At the LC-ωPBE-D3(BJ)/SMD//B3LYP-D4 level, the reaction in which H₂O₂ in water oxidizes the silicon–germanium bond of the SiGe model cluster Si(GeH₃)₂(OH)-GeH₃ (reactants plus 3 explicit H2O, etchant conc. 1 M, multistep oxidative route) (remark: this method missed its lab check; in ωB97M-V/SMD it lies below a neighboring minimum, so is no barrier from that side) shows a relative Gibbs energy of TS1 (Si-O bond forming and H transfer, 25 °C, separated reactants taken as zero) of 80.1 kJ/mol.
At the ωB97M-V/C-PCM//B3LYP-D4 level, the aqueous oxidation of the Si-Si bond of SiH-Si under the dimer of a nine-atom cage cut from Si(100) and capped with H (a cluster model of silicon) by H2O2 (reactants plus 3 explicit H2O, etchant conc. 1 M, multistep oxidative route) (remark: this method missed its lab check; in ωB97M-V/SMD it lies below a neighboring minimum, so is no barrier from that side) shows a Gibbs free energy of the first transition state (Si-O bond formation and 2 H transfers) relative to the separated reactants at 25 °C of 103.0 kJ/mol.
According to LC-ωPBE-D3(BJ)/SMD//B3LYP-D4, the aqueous cleavage of the Si-O bond of Si(OSi(OH)3)2F-OSi(OH)3 (a cluster model of SiO2) by water (helped by H3PO4) (3 extra explicit H2O, [etchant] = 1 M, associative pathway) (remark: this method missed its lab check; in ωB97M-V/SMD it lies below a neighboring minimum, so is no barrier from that side) has a ΔG of TS1 for Si-O bond formation at 25 °C with respect to the separate reactants of 52.5 kJ/mol, a Gibbs free energy of the second transition state (H transfer) relative to the separated reactants at 25 °C of 52.1 kJ/mol and a Gibbs free energy change at 25 °C from the isolated reactants to the third transition state (transfer of hydrogen) of 48.2 kJ/mol.
At the PBE0-D3(BJ)/SMD//B3LYP-D4 level, the aqueous cleavage of the Sb-O bond of Sb(OH)2-OSb(OH)2 (a cluster model of the native oxide of a III-V compound of Sb) by acid hydrolysis with H3O⁺ (3 further explicit waters, etchant at 1 mol/L, associative path) (remark: this method missed its lab check; in ωB97M-V/SMD it lies below a neighboring minimum, so is no barrier from that side; probably too high, as the hydronium must stay beside the bond) shows a ΔG of TS1 for Sb-O bond formation at 25 °C with respect to the separate reactants of 10.4 kJ/mol.
According to LC-ωPBE-D3(BJ)/SMD//B3LYP-D4, the wet-etch step in which H₂SO₄ in water breaks the In-As bond of the InAs cluster model In(OH)₂(H₂O)-AsH₂ (3 additional explicit water molecules, 1 M preassociated etchant, incoming ligand binds to the metal first) (remark: this method missed its lab check; a structure keeps a stray imaginary mode; includes the metal's uptake of water; the metal may hold too few waters) has a ΔG of TS1 for In-O bond formation at 25 °C with respect to the separate reactants of -51.6 kJ/mol.
According to r2SCAN-D4/SMD//B3LYP-D4, the aqueous cleavage of the Ti-N bond of Ti(OOH)(OH)2-NHTi(OH)3 (a cluster model of titanium nitride in peroxide) by HO2⁻ (keeping its O-O bond) (plus 3 explicit H2O, etchant conc. 1 M, route beginning with attachment of the incoming group to the metal) (remark: this method missed its lab check; no saddle was found, so a constrained structure stands in for it; includes the metal's uptake of water; the metal may hold too few waters; forms with a further bridge, which can be much lower, were left out) has a ΔG of TS1 for Ti-O bond formation at 25 °C with respect to the separate reactants of -28.3 kJ/mol.
According to ωB97M-V/C-PCM//B3LYP-D4, the aqueous oxidation of the Si-H bond of Si(OSiH3)(SiH3)2-H (a cluster model of silicon's native oxide) by HO2⁻ (reactants plus 3 explicit H2O, etchant conc. 1 M, multistep oxidative route) (remark: this method missed its lab check; no saddle was found, so a constrained structure stands in for it) has a ΔG of TS1 for Si-O bond formation at 25 °C with respect to the separate reactants of 19.8 kJ/mol.
According to PBE0-D3(BJ)/SMD//B3LYP-D4, Si-H bond cleavage in Si(SiH₃)₂(OH)-H (Si cluster model) by aqueous HF (3 extra explicit H2O, [etchant] = 1 M, associative pathway) (remark: this method missed its lab check; in ωB97M-V/SMD it lies below a neighboring minimum, so is no barrier from that side) has a Gibbs free energy of the first transition state (Si-F bond formation and 2 H transfers) relative to the separated reactants at 25 °C of 60.0 kJ/mol.
At the ωB97M-V/SMD//B3LYP-D4 level, the aqueous Si(SiH₃)₃–F + H2O reaction (Si–F cleavage, cluster model of Si following a halogen etch) (6 additional explicit water molecules, pure water, associative mechanism) (remark: this method missed its lab check; no saddle was found, so a constrained structure stands in for it) shows a ΔG of TS1 for Si-O bond formation at 25 °C with respect to the separate reactants of 28.3 kJ/mol.
At the ωB97M-V/C-PCM//B3LYP-D4 level, the aqueous cleavage of the B-O bond of [B(OH)F2-OSiH3]⁻ (a cluster model of borosilicate glass) by water (3 further explicit waters, in pure water, dissociative path) (remark: this method missed its lab check; no saddle was found, so a constrained structure stands in for it) shows a Gibbs energy of the first transition state relative to the separated reactants (B-O breaks, 25 °C) of 104.8 kJ/mol.
At the PBE0-D3(BJ)/SMD//B3LYP-D4 level, the silicon nitride wet-etch step in which water, aided by NH₃, cleaves the Si-N bond of the model cluster SiF₃-NHSiH₃ in aqueous solution (3 extra explicit H2O, [etchant] = 1 M, associative pathway) (remark: this method missed its lab check; no saddle was found, so a constrained structure stands in for it) shows a ΔG of TS1 for Si-O bond formation at 25 °C with respect to the separate reactants of 28.3 kJ/mol.
According to ωB97M-V/C-PCM//B3LYP-D4, the aqueous oxidation of the Si-H bond of Si(OH)F2-H by H2O2 (3 further explicit waters, etchant at 1 mol/L, multistep oxidation) (remark: this method missed its lab check; in ωB97M-V/SMD it lies below a neighboring minimum, so is no barrier from that side) has a relative Gibbs energy of TS1 (Si-O bond forming and H transfer, 25 °C, separated reactants taken as zero) of 34.1 kJ/mol.
At the LC-ωPBE-D3(BJ)/SMD//B3LYP-D4 level, the aqueous-phase Si-Si bond-breaking reaction of HF with SiH(GeH₃)(SiH₃)-SiH₃ (a model compound for SiGe) (3 extra explicit H2O, [etchant] = 1 M, associative pathway) (remark: this method missed its lab check; in ωB97M-V/SMD it lies below a neighboring minimum, so is no barrier from that side) shows a Gibbs free energy of the first transition state (Si-F bond formation and 2 H transfers) relative to the separated reactants at 25 °C of 85.1 kJ/mol.
According to ωB97M-V/C-PCM//B3LYP-D4, the aqueous cleavage of the Si-Cl bond of SiH2(SiH3)-Cl (a cluster model of silicon after a halogen's etch) by acid hydrolysis with H3O⁺ (3 further explicit waters, etchant at 1 mol/L, associative path) (remark: this method missed its lab check; no saddle was found, so a constrained structure stands in for it; probably too high, as the hydronium must stay beside the bond) has a ΔG of TS1 for Si-O bond formation at 25 °C with respect to the separate reactants of 68.5 kJ/mol.
At the ωB97M-V/C-PCM//B3LYP-D4 level, the aqueous cleavage of the Ge-Si bond of Ge(SiH3)(OH)2-SiH3 (a cluster model of SiGe) by NH3 (3 further explicit waters, etchant at 1 mol/L, direct path with no adduct) (remark: this method missed its lab check; no saddle was found, so a constrained structure stands in for it) shows a G(TS1) − G(separated reactants) for Ge-N formation and Ge-Si cleavage at 25 °C of 145.2 kJ/mol.
At the r2SCAN-D4/SMD//B3LYP-D4 level, the aqueous cleavage of the Si-F bond of SiH2(SiH3)-F (a cluster model of silicon after a halogen's etch) by acid hydrolysis with H3O⁺ (3 further explicit waters, etchant at 1 mol/L, associative path) (remark: this method missed its lab check; no saddle was found, so a constrained structure stands in for it; probably too high, as the hydronium must stay beside the bond) shows a ΔG of TS1 for Si-O bond formation at 25 °C with respect to the separate reactants of 55.8 kJ/mol.
At the r2SCAN-D4/SMD//B3LYP-D4 level, the NH₃-assisted Si-Ge hydrolysis step in aqueous etching of SiGe (modeled by the Si(GeH₃)(OH)₂-GeH₃ cluster) (3 extra explicit H2O, [etchant] = 1 M, associative pathway) (remark: this method missed its lab check; in ωB97M-V/SMD it lies below a neighboring minimum, so is no barrier from that side) shows a ΔG of TS1 for Si-O bond formation at 25 °C with respect to the separate reactants of 48.6 kJ/mol and a free energy of the second transition state (Si–Ge bond breaking and hydrogen transfer) with respect to the isolated reactants at 25 °C of 36.0 kJ/mol.
According to PBE0-D3(BJ)/SMD//B3LYP-D4, the aqueous cleavage of the Hf-N bond of Hf(NH2)3-NHHf(NH2)3 (a cluster model of a nitrogen-rich nitride of Hf) by HCl (3 additional explicit water molecules, 1 M preassociated etchant, incoming ligand binds to the metal first) (remark: this method missed its lab check; the vibrations don't confirm a saddle; includes the metal's uptake of water; the metal may hold too few waters; forms with a further bridge, which can be much lower, were left out) has a ΔG of TS1 for Hf-Cl bond formation at 25 °C with respect to the separate reactants of -396.4 kJ/mol.
According to ωB97M-V/SMD//B3LYP-D4, the aqueous cleavage of the Si-O bond of SiF2-O in the ring SiF2O(SiH2O)3 (a cluster model of SiO2) by F⁻ (3 further explicit waters, etchant at 1 mol/L, associative path) (remark: this method missed its lab check; in ωB97M-V/SMD it lies below a neighboring minimum, so is no barrier from that side) has a ΔG of TS1 for Si-F bond formation at 25 °C with respect to the separate reactants of 12.5 kJ/mol.
According to ωB97M-V/C-PCM//B3LYP-D4, the wet-etch step in which aqueous F⁻ breaks the Ge-Si bond of the SiGe cluster model GeHF₂-SiH₃ (3 extra explicit H2O, [etchant] = 1 M, associative pathway) (remark: this method missed its lab check; no saddle was found, so a constrained structure stands in for it; in ωB97M-V/SMD it lies below a neighboring minimum, so is no barrier from that side) has a ΔG of TS1 for Ge-F bond formation at 25 °C with respect to the separate reactants of 39.1 kJ/mol.
According to r2SCAN-D4/SMD//B3LYP-D4, Ga-O bond breaking by HF₂⁻(aq) in Ga₂O₃ modeled as a Ga(OH)₂(H₂O)-OGa(OH)₂(H₂O) cluster (plus 3 explicit H2O, etchant conc. 1 M, route beginning with attachment of the incoming group to the metal) (remark: this method missed its lab check; in ωB97M-V/SMD it lies below a neighboring minimum, so is no barrier from that side; includes the metal's uptake of water; the metal may hold too few waters; forms with a further bridge, which can be much lower, were left out) has a relative Gibbs energy of TS1 (Ga-F bond forming and H transfer, 25 °C, separated reactants taken as zero) of -5.6 kJ/mol, a free energy of the second transition state (Ga–F bond formation and hydrogen transfer) with respect to the isolated reactants at 25 °C of -24.4 kJ/mol and a Gibbs energy ΔG of the Ga–O bond-breaking transition state TS3 at 25 °C referenced to infinitely separated reactants of -25.4 kJ/mol.
At the PBE0-D3(BJ)/SMD//B3LYP-D4 level, the oxidation of the Si–Ge bond in the SiGe cluster model Si(GeH₃)₂F-GeH₃ by HO₂⁻ in water (reactants plus 3 explicit H2O, etchant conc. 1 M, multistep oxidative route) (remark: this method missed its lab check; no saddle was found, so a constrained structure stands in for it) shows a ΔG of TS1 for Si-O bond formation at 25 °C with respect to the separate reactants of 29.2 kJ/mol.
According to PBE0-D3(BJ)/SMD//B3LYP-D4, the aqueous cleavage of the Si-O bond of Si(OH)3-OH by water (helped by H3PO4) (3 further explicit waters, etchant at 1 mol/L, associative path) (remark: this method missed its lab check; in ωB97M-V/SMD it lies below a neighboring minimum, so is no barrier from that side) has a Gibbs free energy of the first transition state (Si-O bond formation and 2 H transfers) relative to the separated reactants at 25 °C of 72.7 kJ/mol, a Gibbs free energy of the second transition state (H transfer) relative to the separated reactants at 25 °C of 70.6 kJ/mol and a Gibbs energy ΔG of the Si–O bond-breaking transition state TS3 at 25 °C referenced to infinitely separated reactants of 66.9 kJ/mol.
At the LC-ωPBE-D3(BJ)/SMD//B3LYP-D4 level, the Si–O bond-breaking reaction in aqueous HF₂⁻ etching of SiGe oxide, modeled by the SiF₃-OGe(OH)₃ cluster (3 extra explicit H2O, [etchant] = 1 M, associative pathway) (remark: this method missed its lab check; no saddle was found, so a constrained structure stands in for it) shows a ΔG of TS1 for Si-F bond formation at 25 °C with respect to the separate reactants of 19.4 kJ/mol.